When CoMnO3 (space group R-3) is calculated with r2SCAN+rVV10, the enthalpy of formation is -1.79 eV/atom.